{"compound": "ordered Zr0.8Hf0.2O2", "space_group": "R-3m", "system": "biaxially strained by +2% in the (0001) plane", "method": "DFT (PBEsol)", "electron effective mass [m₀]": 0.84}
{"compound": "ZrSnO4", "space_group": "Cmmm", "method": "PW91", "electron effective mass [m₀]": 0.37}
{"compound": "Ge2Ga2O5", "space_group": "P-3m1", "method": "rVV10", "electron effective mass [m₀]": 0.20}
{"compound": "ZnAl6SnN8", "space_group": "Pm", "method": "DFT (PBE)", "electron effective mass [m₀]": 0.26}
{"compound": "Sn4S2TeSe", "space_group": "Pm", "method": "r2SCAN+rVV10", "electron effective mass [m₀]": 0.27}
{"compound": "KCuH2O2", "space_group": "C2", "system": "at 2.5 GPa", "method": "DFT (PBEsol)", "electron effective mass [m₀]": 0.81}
{"compound": "KCrAs2O7", "space_group": "C2", "method": "DFT (PBE)", "electron effective mass [m₀]": 0.71}
{"compound": "ScInO3", "space_group": "R32", "system": "+2% (0001) biaxial strain, out-of-plane dimension fixed", "method": "revPBE", "electron effective mass [m₀]": 0.35}
{"compound": "Ba2SrSeO6", "space_group": "R-3", "system": "lattice parameters set to Ba2SrTeO6 values", "method": "DFT (PBEsol)", "electron effective mass [m₀]": 0.47}
{"compound": "ordered Hf0.75Ti0.25O2", "space_group": "C222", "method": "LAK", "remark": "doubtful", "electron effective mass [m₀]": 1.15}
{"compound": "Si2GeO6", "space_group": "C222", "system": "+1.6% [100] uniaxial strain", "method": "DFT (PBE)", "electron effective mass [m₀]": 0.54}
{"compound": "ScInAl2O6", "space_group": "R3", "system": "biaxially strained by -3% in the (0001) plane", "method": "DFT (PBEsol)", "electron effective mass [m₀]": 0.44}
{"compound": "Hf2ZrTiO8", "space_group": "Pmm2", "system": "under 5 GPa pressure", "method": "DFT (PBE)", "remark": "doubtful: the differences between the cells may be largely numerical noise or rounding", "electron effective mass [m₀]": 1.29}
{"compound": "Hf3ZrO8", "space_group": "Amm2", "method": "DFT (PBE)", "electron effective mass [m₀]": 0.93}
{"compound": "hafnium orthosilicate", "space_group": "Ima2", "system": "under 3 GPa pressure", "method": "r2SCAN meta-GGA", "electron effective mass [m₀]": 0.64}
{"compound": "ordered In0.6Al0.4N", "space_group": "R3m", "method": "r2SCAN meta-GGA", "electron effective mass [m₀]": 0.12}
{"compound": "Cd3HgZn2Te6", "space_group": "Cm", "method": "DFT (PBE)", "electron effective mass [m₀]": 0.04}
{"compound": "baddeleyite-type titania", "space_group": "P21/c", "system": "under 12 GPa pressure", "method": "DFT (PBEsol)", "electron effective mass [m₀]": 1.37, "expt.": "TiO2 (anatase, I41/amd) at ambient pressure: electron mass 1 m_e (approximate)"}
{"compound": "calcite-type nitrate of soda", "system": "+1% axial strain along [11-20] at fixed cross-section", "method": "r2SCAN meta-GGA", "electron effective mass [m₀]": 2.50}
{"compound": "YTaO4", "space_group": "P-4m2", "method": "DFT-LDA", "remark": "doubtful", "electron effective mass [m₀]": 0.62}
{"compound": "Cs2Pb2Cl3Br3", "space_group": "Pmm2", "method": "DFT (PBEsol)", "electron effective mass [m₀]": 0.32}
{"compound": "InGa3Al2N6", "space_group": "Cm", "method": "DFT (PBEsol)", "electron effective mass [m₀]": 0.20}
{"compound": "La2S2Se", "space_group": "P-3m1", "method": "DFT (PBEsol)", "electron effective mass [m₀]": 0.77}
{"compound": "Ag6GeMoS8", "space_group": "Pm", "method": "DFT (PBEsol)", "electron effective mass [m₀]": 0.96}